Calculated properties

Compound; System; Method; Remark; Result
w-AlN:Sc with Sc at 45.8% of cation sites; relaxed lattice parameters and positions (zero stress), one Al26Sc22N48 SQS, no configurational averaging; r²SCAN+rVV10; -; "average volume per cation 23.77 Å^3; c/a ratio 1.473; mean wurtzite u value 0.4080"
clean (110) surface of molybdenum; "reaction MoO2Cl2 → MoO2Cl2* (between the inhibitors) at a full inhibitor layer of butanal (bound by butanal → C4H7O* + ½ H2; 5.9 per nm²), cell footprint 1.54 nm², gas pressure set to 10 Pa"; transition-state theory on rev-vdW-DF2//r²SCAN+rVV10; "not checked against measurements; from a constrained structure, not a true saddle; the adsorbed precursor is ionized, so this holds only at about one per cell; the top may be a constrained point on the way into the layer; with estimated vibrations"; "Arrhenius E_a of the reaction from the adsorbed state at 400 °C 1.41 eV; log10 of the rate constant from the adsorbed state in s⁻¹ at 400 °C 1.3"
reaction Ru(dmbd)(CO)3* + O* → Ru(CH3C(CH)C(CH2)CH3)(CO)3* + OH* on Ru(0001) precovered with 7.5 O per nm²; 1.59 nm² cell, dmbd: 2,3-dimethylbutadiene; rev-vdW-DF2; "this method missed its lab check on clean surfaces' barriers; an adsorbed state may be short-lived"; activation barrier with respect to the separately adsorbed reactants 1.39 eV
Si(100)-(2×1), with one H on each dimer atom, after adsorbing 1.7 HCl per nm²; 1.18 nm² cell; r²SCAN+rVV10; "a rebuilt layer, which a real surface needn't reach; this method missed its lab check on level shifts"; shift of the vacuum level from the unmodified surface, relative to the potential deep in the slab 0.38 eV
HfO2 in the orthorhombic Pbcn structure with 25% Zr substitution on the cation sublattice; relaxed lattice parameters and positions (zero stress), one Hf24Zr8O64 SQS, no configurational averaging; GGA-PBEsol; -; "pseudocubic short-axis length 4.924 angstrom; second-longest pseudocubic lattice parameter 5.200 angstrom; largest pseudocubic lattice parameter 5.708 angstrom"
clean RuAl(110) slab; N atom (bonded to 2 C and Si) of intact adsorbed SiH3(NiPr2), θ = 1.00 nm⁻²; r²SCAN on r²SCAN+rVV10 geometries; at best metastable, as a reacted form is lower; "ground-state Bader charge of N -1.55 e; QTAIM charge of N in the presence of the core hole, including the hole's charge -1.35 e; extra electrons in the adsorbate's Bader volumes with the core hole relative to the ground state (overestimate of charge transfer) 0.36"
gaseous TeMe(CF3)⁺; doublet, cation of: methyl(trifluoromethyl)tellurium; ωB97X-D3(BJ); -; "shortest distance from the central tellurium atom to a ligand carbon atom 2.098 angstrom; maximum Te–C distance (central atom to ligand) 2.205 angstrom; ∠C–Te–C 93 deg"
the gas-phase dissociative ionization e⁻ + TaOF2 → TaOF⁺ + F + 2 e⁻; -; CCSD(T)//ωB97X-D3(BJ); not checked against measurements; thermodynamic threshold (T = 0 K) 14.81 eV
NiCl2(10-14) surface; reaction NiH2* → Ni vacancy + NiH2(g) at a top Ni atom (originally bonded to 5 Cl), simulation cell with a 1.44 nm² cross-section parallel to the surface; r²SCAN+rVV10; "not checked against measurements; another spin state is close in energy; includes a rearrangement of the surface"; ΔE_des of the etch product 3.44 eV
gas-phase dissociative ionization e⁻ + InMe2(NiPr2) → InMe(NiPr2) + CH3⁺ + 2 e⁻; -; PBE0-D3(BJ)//ωB97X-D3(BJ); not checked against measurements; thermodynamic threshold (T = 0 K) 12.61 eV
alpha-cristobalite SiO2 (101) surface carrying 4.9 × 10¹⁴ single silanols/cm²; "band of the Hf-N stretch of NH2 bonded to Hf and N (mixed with the skeletal bend at NH bonded to Hf and N; one mode per cell) at the reacting site after the step O-HfCl3* + N2H4 → O-HfCl2(NHNH2)* + HCl (earlier: HfCl4 binds at O-H and loses Cl as HCl), cell covering 1.6 square nanometres"; rev-vdW-DF2; the product may have lower forms; mean bond length ⟨r⟩ of the stretching bonds 2.289 angstrom
gas-phase reaction GaMe2(NHiPr) → GaHMe2 + HN=CMe2; -; transition-state theory on CCSD(T)//PBE0-D3(BJ); not checked against measurements; "log10 k_uni (s⁻¹) in the high-pressure limit at 200 °C -3.0; log10 k_uni (s⁻¹) in the high-pressure limit at 300 °C -0.2; log10 k_uni (s⁻¹) in the high-pressure limit at 400 °C 1.9"